First-principles data

1. Ta(NtBu)(NEt2)3 adsorbed on amorphous InGaZnO4 with 6.9 OH per nm², not dissociated, surface concentration 0.43E14 cm-2: r²SCAN+rVV10 (remark: one small patch, and a learned potential made the glass; the surface is metastable, as it has a lower form; a bond of the surface opens) adsorbate net charge from Bader analysis 0.18 e, vacuum energy level shift on adsorption -0.25 eV
2. 3C-SiC (F-43m) with P on 0.926% of the C sites (4.5×10²⁰ cm⁻³), periodic array of neutral dopants, at the undoped r2SCAN lattice, no spin-orbit coupling: LAK on r²SCAN geometries (remark: not checked against measurements) Fermi energy measured from the bottom of the conduction band 0.279 eV